Simulation summary

Formula; Symmetry; Case; Method; Strongest IR peak position (50–100 cm⁻¹, HSE06) [1/cm]; Intensity of the strongest IR band between 50 and 100 cm⁻¹ (HSE06) [km/mol per formula unit]; Volume-normalised total infrared band strength in the range 50–100 cm⁻¹ at the HSE06 level [km/mol per Å³]; HSE06 intensity of the strongest IR-active mode in the 50–100 cm⁻¹ region, normalized to the summed IR intensity of the entire spectrum [%]; HSE06 maximum zone-center phonon frequency without the non-analytical term correction [1/cm]
HgMg2Se5Zn2; C2, No. 5; window: 50 100; HSE06; 53; 15; 0.14; 1; 287